Computed values

| Crystal | Theory | In–I internuclear separation for the new bond in the first-listed product [Å] | MBO(In–I) for the new bond in the first product | Hirshfeld charge of In in the first product [e] | r(Si–Cl) for the bond formed in the second product [Å] | Si–Cl Mayer bond order in the second product (new bond) | Partial atomic charge of silicon in the second product (Hirshfeld method) [e] |
|---|---|---|---|---|---|---|---|
| homogeneous gas reaction in which InCl₃ and SiH₂I₂ swap ligands to yield InCl₂I and SiH₂ClI | ωB97X-D3(BJ) | 2.58 | 1.14 | 0.58 | 2.04 | 1.18 | 0.30 |